Computed values

| Formula | Case | Functional | Remark | Infrared intensity per cell for polarization perpendicular to the surface [km/mol] |
|---|---|---|---|---|
| hydrogen-covered (100) face of Si0.5Ge0.5 (2×1 phase, one H bound to each dimer atom) | band of the bend of GeH bonded to three Si (2 modes per cell), 1.2 nm² cell | PBEsol | not checked against measurements; one random arrangement of the alloy | 0.1 |